DFT results

A Cr substitutional on Mg (Cr_Mg) in orthorhombic MgZnO2 (Pmc2_1) (chemically ordered alloy) was studied in DD-RSH-CAM (remark: this method missed its lab check on levels), where its ZPL energy for electron capture by the +2 charge state equals 3.38 eV, its reorganization energy for electron capture by the q = +2 defect equals 1.61 eV, its mean phonon energy Eph for capture of an electron by the +2 charge state equals 91 meV, its Huang–Rhys factor (lower bound) for electron capture in the +2 charge state equals 17.7, its classical electron capture barrier for charge state +2 equals 0.48 eV and its photoluminescence peak energy for radiative recombination of a conduction-band electron with the defect in charge state +2 equals 1.77 eV.
The reaction W-O + HCl → W-Cl + H-O of one molecule with one W-O bond in amorphous phase of WO3 (at one 1.7 Å bond picked for a low transition state, with the attacked W bonded to 5 O, and the leaving O to 1 W) was studied in rev-vdW-DF2 on r2SCAN+rVV10 geometries (remark: not checked against measurements; a learned potential made the glass; its cells are open ones, with large voids; the search is unsure in glasses with a metal), where its relative energy ΔE of the reactant complex (free gas + empty glass = 0) equals -0.32 eV.
Within rev-vdW-DF2, the first-order saddle point for P diffusion into the Si-terminated tetragonal MoSi2(112) surface (between the most favorable site in the first 2.15 Å below the surface and the most favorable one 2.15–4.3 Å down, 1.2 P atoms/nm²) (remark: the saddle leads to a state with a displaced host atom) is found to have a maximum relaxation distance of any host atom of 1.40 Å and a lattice distortion energy of the host of 5.50 eV.
Pd diffusion along the Σ11 (113)[1-10] symmetric tilt grain boundary in fcc Ir was studied in RPBE (remark: the same calculation in r2SCAN missed its lab check), where its excess energy of Pd on a substitutional site over the most favorable Pd configuration there equals 0.00 eV and its relative energy of the substitutional Pd–vacancy pair on Ir sites, referenced to the most stable Pd state there equals 1.18 eV.
Within HSE, an O–B defect pair (O_N–B_Si) in β-Si3N4 (N site type: 3 × Si at mean 1.74 Å, spin polarization 1 μB at q = -1 and 0 μB at q = -2, metastable minimum used for q = -1) (remark: one charge is never the lowest (negative U); the pair isn't bound at some charges) is found to have a mass-weighted displacement ΔQ between charge states -1 and -2 of 2.08 amu^½ Å and a maximum ionic displacement between the -1 and -2 charge states of 0.21 Å.
Interstitial Pt in alpha-Al2O3 (R-3c) (net spin 1 μB at charge -1 and 0 μB at charge -2, in a metastable form at charge -1) was studied in r²SCAN (remark: one charge is never the lowest (negative U); such values missed their lab check), where its reorganization energy in charge state -1, from the optimized geometry of charge state -2 equals 1.71 eV and its reorganization energy in charge state -2, from the optimized geometry of charge state -1 equals 2.41 eV.
a Cl adatom on Pd(111) was studied in r2SCAN+rVV10 (remark: not checked against measurements; the slab's magnetism may be an artefact), where its adatom binding energy relative to the free atom (negative = bound) equals -3.461 eV.
an extra Ar atom in amorphous MoN (in one cell, at the most stable site, with nearby atoms Mo 2.82, Mo 2.86, N 2.92, N 2.96, N 3.10, N 3.21, N 3.23, Mo 3.31, Mo 3.35, Mo 3.39, Mo 3.43 Å away, without zero-point energy) was studied in r²SCAN (remark: not checked against measurements; the glass itself settled at a site, which makes this unsure; a most stable site has a host atom moved to another place, and a lower one may have been missed; a learned potential made the glass), where its solution energy at the most stable site per atom, from Ar gas equals 2.76 eV.
a near-interfacial V_Si center in a HfSiO4-on-Si(001) stack (interface 1: upper (001) face of Si next to HfSiO4, distance into Si: 8.6 Å, site coordination: 4 Si) was studied in HSE (remark: one site in one model), where its total spin magnetic moment (q = 0) equals 0.00 Bohr magnetons and its shortest distance between Si atoms on opposite sides of the vacancy, charge state 0 equals 2.90 Å.
Interstitial Ru in rhombohedral BaTiO3 (R3m) was studied in r2SCAN with HSE06 band edges (remark: a lower state may be missing; a charge may not be stable; such peaks were too low in GaN), where its vertical emission energy for radiative hole capture by the +2 state equals 1.21 eV.
Within HSE, interstitial H near the HfO2/InAs(001) interface, the InAs being In-terminated (4.7 Å into the amorphous HfO2 from interface 2, the lower cation-terminated (001) face of InAs against HfO2, bonded to 1 O at charge +1, bonded to 2 Hf at charge -1) (remark: one site in one model; shallow levels aren't counted) is found to have a stable charge state across the InAs band gap of 1 e.
The ligand transfer F* + SiCl2(CH3)2 → Cl* + SiFCl(CH3)2, which hands Cl to a top Mg atom (originally bonded to 5 F) on MgF2 surface with (110) orientation (simulation cell with a 1.58 nm² cross-section parallel to the surface) was studied in r2SCAN+rVV10 (remark: not checked against measurements), where its energy of the lowest-energy bound state located relative to the separated reactants equals -1.52 eV.
Mg on Si's site next to a vacancy of Si in 4H-SiC (P63mc) (in its lowest form at each charge) was studied in DD-r2SCAN (remark: the spin is unsure; not checked against measurements), where its relaxation volume at charge +1, Fermi level at the top of the valence band equals 9.1 Å^3, its relaxation volume of the defect with charge +1, electron chemical potential at the CBM equals 9.6 Å^3, its dE_f/dε_∥ ((001) biaxial strain, tension positive, charge state +1, EF = E_VBM) equals -202 meV/%, its strain derivative of the defect formation energy for uniaxial stress along [100] (tensile strain positive), charge state +1, EF at the VBM, minimum over defect orientations equals -140 meV/% and its max ∂E_form/∂ε for [100] uniaxial stress, tension positive, maximum taken over orientations, charge state q = +1, εF = VBM equals 24 meV/%.
An O atom (bonded to 2 In and 1 Ga; 2.50 Å from the defect) at interstitial H (charge +1; as a hydroxyl; nearest metals Zn at 2.4 Å, In at 2.6 Å, In at 2.7 Å, Zn at 2.9 Å and Zn at 3.0 Å) in amorphous indium gallium zinc oxide with an atomic ratio of In:Ga:Zn = 1:1:2 was studied in r²SCAN (remark: such values missed their lab check; a learned potential made the glass), where its ¹⁷O quadrupole coupling constant (C_Q) equals 4.51 MHz and its EFG tensor asymmetry equals 0.67.
An ordered monolayer of the phosphonic acid C2H7O3P (R-PO(OH)2 → RPO3H* + ½ H2, R = ethyl) on clean NiAl(110) surface (2-molecule cell, 3.46 molecules/nm²) was studied in r2SCAN+rVV10 on rev-vdW-DF2 geometries (remark: this kind of calculation missed its lab check; such changes were mostly too negative), where its WF shift vs. uncoated substrate equals -1.83 eV.
a Σ = 13 (431)[-111] symmetrical tilt grain boundary decorated with nickel in face-centred cubic Cu (taking the place of copper atoms, 3.07 solute atoms per square nanometre) was studied in PBEsol + Landauer transport (remark: the same calculation in r2SCAN missed its lab check on pure metals' clean boundaries; the solute hardly binds there; the solute's site lies off the boundary plane; may not be converged), where its excess specific resistance relative to the clean boundary equals 0.040 fΩ m², its area-normalized resistance equals 0.181 fΩ m², its mean electron reflection probability equals 17.3 % and its ballistic Landauer conductance per unit area equals 0.9573 ×10¹⁵ S/m².
Within r2SCAN+rVV10, 2H-WS2 (P63/mmc) with Hf on 4.17% of the W sites (7.7×10²⁰ cm⁻³) (bulk layered crystal, periodic array of neutral dopants, at the undoped r2SCAN+rVV10 lattice) (remark: not checked against measurements) is found to have an average relative lattice constant change expected on relaxing the supercell of 0.085 %, a (c − c₀)/c₀ expected on cell optimisation of -0.972 %, a relative change in lattice parameter perpendicular to c at zero stress of 0.613 %, a ratio of linear lattice strain to dopant concentration, ε/N of 1.10 Å^3 and a calculated energy gap change attributable purely to doping-induced lattice strain of -0.058 eV.
Within ωB97X-D3(BJ), the reactant complex of the gas-phase reaction Ru(acac)2(CO)2 + C6H5OH → Ru(OC6H5)(acac)(CO)2 + Hacac (singlet; second reactant: a molecular model of a phenolic hydroxyl; surface modeled: an oxidised carbon mask, or a resist; Hacac: acetylacetone (enol), acac: acetylacetonate) is found to have a H-O bond distance (bond that forms during the reaction) of 1.79 Å and a Mayer bond order of the new H–O bond made by the reaction of 0.04.
Within PBEsol on HSE06 geometries, interstitial H (charge -1; 1.4 Å into the amorphous SiO2 from the interface; nearest its centre are H at 0.0 Å, Al at 1.6 Å and O at 2.3 Å) in a stack of all-amorphous Al2O3-on-SiO2 stack (remark: atoms' shifts narrowly missed their lab check; one small model of the interface) is found to have a defect-induced O 1s BE shift in the initial-state approximation (one atom, 3.4 Å from the defect center) of -0.35 eV, a defect-induced O 1s BE shift in the initial-state approximation (one atom, 3.6 Å from the defect center) of -0.39 eV, a defect-induced Si 2p BE shift in the initial-state approximation (one atom, 3.8 Å from the defect center) of -0.40 eV and a defect-induced Al 2p BE shift in the initial-state approximation (one atom, 3.9 Å from the defect center) of -0.47 eV.
Within r²SCAN, an O atom (neighbours Ga at 1.85 Å (which has 4 O), In at 2.12 Å (5 O), In at 2.14 Å (5 O); 3.62 Å from the defect) at an O vacancy with one H 2.4 Å away (charge -1; as H on metal; the missing O was bonded to 3 In and 1 Ga; the metals nearest to the vacant site are Ga at 1.4 Å, In at 1.9 Å, In at 2.1 Å, In at 2.5 Å and Ga at 3.4 Å) in InGaZnO4 (amorphous) (remark: such values missed their lab check; a learned potential made the glass; it may ionize in a larger cell; metals trap two of the electrons, and in HSE06 such forms are almost never as stable as charge +1) is found to have a ¹⁷O quadrupole coupling constant (C_Q) of 4.51 MHz and an EFG tensor asymmetry of 0.36.
Within PBEsol ΔSCF on HSE06 geometries, a Ga atom (bonded to 1 N at 1.91 Å and 4 O at 1.93 to 2.11 Å; bonded to the added N; 0.9 Å into the amorphous In3GaZn2O8 from the interface) at an O vacancy with added N (charge -1; 0.1 Å into the amorphous In3GaZn2O8 from the interface) in a stack of amorphous Al2O3 on amorphous In3GaZn2O8 (remark: atoms' shifts narrowly missed their lab check; one small model of the interface) is found to have a Ga 2p chemical shift relative to the same atom in the absence of the defect of -0.49 eV, a Ga 2p ΔBE, initial-state part (with defect minus without, same atom) of -0.32 eV and a final-state relaxation contribution to the Ga 2p BE shift vs. the same atom with no defect of -0.17 eV.
cubic CdS (F-43m) (under (111)[11-2] shear, all other stress components relaxed) was studied in r²SCAN, where its shear stress based on instantaneous area at a shear strain γ of 21% equals 1.50 GPa, its shear stress based on instantaneous area at a shear strain γ of 24.5% equals 1.62 GPa, its shear stress based on instantaneous area at a shear strain γ of 28% equals 1.73 GPa, its shear stress based on instantaneous area at a shear strain γ of 31.5% equals 1.83 GPa, its shear stress based on instantaneous area at a shear strain γ of 35% equals 1.95 GPa and its shear stress based on instantaneous area at a shear strain γ of 38.5% equals 2.05 GPa.
A Zn atom (bonded to 5 O at 1.94 to 2.18 Å) in amorphous indium gallium zinc oxide with an atomic ratio of In:Ga:Zn = 2:3:1 (no defects, quench #4) was studied in r²SCAN (remark: such values missed their lab check; a learned potential made the glass; the sign means little, as η is near 1), where its ⁶⁷Zn C_Q equals 14.3 MHz and its EFG tensor asymmetry equals 0.98.
Within ωB97X-D3(BJ), the vapor-phase conversion of Ru(CH2CHCHCH2)(CO)2 into RuH(CH2CHCHCH2)(CH3O)(CO)2 via CH3OH oxidative addition is found to have a Hirshfeld atomic charge on ruthenium in reactant 1 of 0.31 e, a bond distance d(O–H) (reactant 2, reacting bond) of 0.96 Å, a Mayer bond order (MBO) of the reactive O–H bond in the second reactant of 0.98 and a Hirshfeld (stockholder) charge of oxygen in the second reactant of -0.26 e.